DFT results

Calculations on a (110)-oriented slab of Co$_2$AlSi (approximately 8 Å thick, indexed in the ordered unit cell, with Zn on the outermost Al sites) with GGA-PBEsol yield a magnetization M of 0.17 μB per atom.

With HISS, we obtain for a (0001)-oriented slab of Ru$_2$Co$_5$ (approx. thickness: 14 Å, orientation: {111} (parent cubic basis), substitution: Ir for outermost Ru) a magnetization M of 1.67 μB per atom.

With TM, we obtain for Co$_5$Al (P-62m) a magnetization M of 1.23 μB per atom.

Calculations on CsAgRuBrCl5 (P1) with GGA-PBEsol yield a magnetization M of 0.22 μB per atom.

With HSE06 hybrid DFT, we obtain for the (110) surface plane of MnPd$_4$Cu$_4$ (I4/mmm) (11.1 Å slab) a magnetization M of 0.52 μB per atom.

Calculations on the (100) surface plane of Fe$_3$Pt$_2$Ni (C2/m) (12.8 Å slab) with TASK yield a magnetization M of 1.83 μB per atom.

Calculations on the (010) surface of Cu2V2O7 (Fdd2) (10.2 Å film) with HSE06 hybrid DFT (remark: not the ground state) yield a magnetization M of 0.18 μB per atom.

With HSE06 hybrid DFT, we obtain for the (100) surface plane of TaCo$_2$Ni (I-4m2) (3.6 Å slab) a magnetization M of 0.75 μB per atom.

With r2SCAN meta-GGA, we obtain for a (100)-oriented slab of Sc$_4$FeCo$_3$ (approx. thickness: 9 Å, orientation: {110} (parent cubic basis), substitution: Ni for outermost Co) a magnetization M of 0.17 μB per atom.

Calculations on the (10-10) surface plane of V$_4$Au$_2$CN (P-3m1) (5.0 Å slab) with PBEsol+SOC yield a magnetization M of 0.35 μB per atom.

With HLE17, we obtain for HoH2O2Cl (P21/m) a magnetization M of 0.67 μB per atom.

Calculations on the (11-20) surface of FeCo3Ni3 (R3m) (3.7 Å film) with GGA-PBEsol yield a magnetization M of 1.49 μB per atom.

Calculations on the (111) surface plane of CrRh$_3$ (Pm-3m) (4.3 Å slab) with LDA (VWN) (remark: doubtful) yield a magnetization M of 0.39 μB per atom.

Calculations on the (001) surface plane of MnZrS$_3$ (P2$_1$/m) (14.4 Å slab) with r2SCAN meta-GGA yield a magnetization M of 1.00 μB per atom.

With HSE03, we obtain for L12 FePd3 (Pm-3m) a magnetization M of 1.14 μB per atom. In experiments on FePd3 (Pm-3m), the saturation moment per atom is 1.1 μB (Cu3Au type, atomically ordered, low temperature).

With DFT-LDA, we obtain for NiAlS2 (I-42d) a magnetization M of 0.23 μB per atom.